formula & symmetry & theory & result \\
\hline
orthorhombic AlIn$_{2}$Ir$_{2}$NiTi$_{3}$ & Amm2 & r²SCAN & avg. Bader charge (Ti) 1.45 e; avg. Bader charge (Ni) -1.61 e; avg. Bader charge (Ir) -2.22 e; avg. Bader charge (In) -0.01 e; avg. Bader charge (Al) 1.71 e \\
orthorhombic Hf-Au-Al compound Hf$_{2}$Au$_{2}$Al & Cmmm & r²SCAN & interband part of Im ε(ω) at a photon energy of 3 eV 14; interband part of Im ε(ω) at a photon energy of 5 eV 8.5 \\
triclinic Li$_{2}$FeP$_{2}$O$_{8}$ & P$\bar{1}$ & HSE & calculated band gap 2.5 eV \\
tetragonal Y-Ni-Zn-Sn compound Y$_{2}$Ni$_{4}$ZnSn$_{3}$ & P$\bar{4}$m2 & r²SCAN & ⟨V$_{Bader}$⟩(Y) 16.3 Å3; ⟨V$_{Bader}$⟩(Ni) 16.7 Å3; ⟨V$_{Bader}$⟩(Zn) 15.9 Å3; ⟨V$_{Bader}$⟩(Sn) 22.6 Å3 \\
monoclinic ScK$_{3}$Sb$_{2}$Se$_{6}$ & C2/m & r2SCAN+rVV10 & avg. Bader charge (K) 0.79 e; avg. Bader charge (Sc) 1.81 e; avg. Bader charge (Sb) 1.09 e; avg. Bader charge (Se) -1.06 e \\
tetragonal Ca-Sn-Bi compound Ca$_{2}$SnBi & P4/mmm & r2SCAN+rVV10 & zz component of the Bi electric-field-gradient tensor in its principal axis system -56.3 ×10²¹ V/m²; EFG asymmetry parameter η at the Bi site 0.00; magnitude of e²qQ/h at the Bi site 575 MHz; highest ν$_{NQR}$(Bi) 95.8 MHz \\
orthorhombic Ti-Rh-Ir compound TiRhIr$_{4}$ & Cmmm & r²SCAN & zz component of the Ti electric-field-gradient tensor in its principal axis system 1.69 ×10²¹ V/m²; EFG asymmetry parameter η at the Ti site 0.61; magnitude of e²qQ/h at the Ti site 10.1 MHz; highest ν$_{NQR}$(Ti) 2.08 MHz; zz component of the Rh electric-field-gradient tensor in its principal axis system -3.04 ×10²¹ V/m²; EFG asymmetry parameter η at the Rh site 0.44 \\
monoclinic rubidium sodium titanium bromide Rb$_{2}$NaTiBr$_{6}$ & C2/m & r2SCAN+U+rVV10 & N$_{V}$ (300 K) 9.1e+19 per cm³; ΔE to next VB (same spin) 1.00 eV; energy offset to the valence-band maximum of the other spin channel 1.01 eV \\
C14H18N4 & Pc & r2SCAN+rVV10 shifted to the HSE06 gap & n$_{∞}$ 1.81; high-frequency dielectric constant 3.28; optical constant n at 589 nm 1.88; birefringence Δn at long wavelengths 0.308; birefringence (λ = 589 nm) 0.380; V$_{d}$ 14 \\
tetragonal Al$_{2}$Ir$_{2}$FeMnV$_{2}$ & P$\bar{4}$m2 & r²SCAN & ρλ along the worst axis 48.3 ×10⁻¹⁶ Ω m² \\
Au7Ga5 & P-1 & r²SCAN & lightness (L*) 88; a* value -1; CIELAB yellow-blue coordinate b* 5; C*$_{ab}$ 5 \\
cubic dysprosium dialuminide & Fd$\bar{3}$m & r²SCAN & Dy-5d N(E$_{F}$) per eV per Dy atom 1.13; Al-3p N(E$_{F}$) per eV per Al atom 0.38 \\